First-principles data

P63/mmc MnAs(10-11) on R-3m NaLuS2(0001) was studied in r2SCAN+rVV10 (remark: this method failed a lab check: work of separation), where its work of separation equals 0.885 J/m2.

Within HSE06 with r2SCAN's spin-orbit shift, monolayer InSe stacked on monolayer ZrNCl is found to have a calculated energy gap of ZrNCl of 2.88 eV and a calculated energy gap of InSe of 2.39 eV.

the Pd(001)/SnO₂(100) interface was studied in r2SCAN+rVV10 with HSE06 band edges, where its n-SBH equals 0.0861 eV.

Fm-3m Au(111) on R-3m RbLaO2(10-14), fit 2 was studied in r2SCAN+rVV10 with HSE06 band edges (remark: this method failed a lab check: a barrier's change between two metals on one substrate), where its n-SBH equals 3.06 eV and its p-SBH equals 1.69 eV.